First-principles data

Ag2CuPtO4 (P2/m) by r²SCAN → hole eff. mass (b direction) 1.6 mₑ, mh* along a 1.6 mₑ, effective mass of holes along c* 6.3 mₑ
Fe8NbZr3 (R3m, rhombohedral) by r²SCAN → orbital-resolved DOS at EF for Zr 4d (eV⁻¹ per Zr atom) 0.58, orbital-resolved DOS at EF for Nb 4d (eV⁻¹ per Nb atom) 1.21, orbital-resolved DOS at EF for Fe 3d (eV⁻¹ per Fe atom) 0.47
SnGaIrCa (Amm2, orthorhombic) by r²SCAN → CIE L* 74, a* (CIELAB colour) 5, b* 6, chroma C* 8
KLi2CeSb2 (P-3m1) by r2SCAN+rVV10 shifted to the HSE06 gap → theoretical E_onset − Eg 0.23 eV, photon energy at which the direct absorption coefficient reaches 10 μm⁻¹ 2.07 eV, direct absorption coefficient at 589 nm 13 per μm, ideal solar cell efficiency for a 0.5 μm thick absorber with direct absorption only 21.4 %
EuK6Br8 (Fm-3m, cubic) by HSE06 → theoretical min. direct gap 3.20 eV
CsRb2KV2O7 (C2/m) by r²SCAN → heat of formation -2.4 eV per atom
Cu2IrNiSc4 (R-3m, rhombohedral) by r²SCAN → Cu 3d orbital occupancy per atom 9.7, occupied Cu 3d band centre relative to EF -3.40 eV
C13H8AuN3S2 (C2, monoclinic) by r2SCAN+rVV10 → electron effective mass me* at 8° from the (001) normal 5.9 mₑ, effective mass of electrons along the crystallographic b axis 9.9 mₑ, electron effective mass along a direction 8° from [100] 45 mₑ
ZnTiW(PO4)3 (R3c) by r2SCAN+U → average Zn Bader charge 1.48 e, average Ti Bader charge 2.45 e, average W Bader charge 2.23 e, average P Bader charge 3.90 e, average O Bader charge -1.49 e
Pd3MgH (Pm-3m, cubic) by r²SCAN → volume 13 Å³ per atom
Ga2ZnTe2Se2 (P1, triclinic) by r2SCAN+rVV10 → elastic constant C45 -0.1 GPa, elastic constant C46 0.7 GPa, elastic constant C56 0.1 GPa
KCaScCl6 (P-31c) by r2SCAN+rVV10 → nearest-neighbour Sc–Cl distance 2.50 Å, nearest-neighbour Ca–Cl distance 2.72 Å, nearest-neighbour K–Cl distance 3.09 Å
NaGaMo2O8 (C2/c) by r²SCAN → O 2p orbital occupancy per atom 4.8, VBM-referenced center of mass of the occupied O 2p partial DOS -1.79 eV
Ga2Au2MgY (P-3m1, trigonal) by r²SCAN → hyperbolic bandwidth 0.00 eV, average interband contribution to Im(ε) in the 800–2500 nm range 29
Ba3Sb4O (P21/c) by r2SCAN+rVV10 → elastic constant C11 43.1 GPa, elastic constant C12 19.7 GPa, elastic constant C13 19.8 GPa, elastic constant C22 40.8 GPa, elastic constant C23 27.0 GPa, elastic constant C33 55.4 GPa
CsMnZrF7 (Cmcm) by r2SCAN+U → DOS effective mass md* of the conduction band 8.4 mₑ, conduction-band effective DOS at 300 K 6.1e+20 cm⁻³, E(next same-spin CB) − E(lowest CB) 0.02 eV, valence band DOS mass 26 mₑ, Nv at 300 K 3.3e+21 cm⁻³, valence-band separation Ev1 − Ev2 within the VBM spin channel 0.00 eV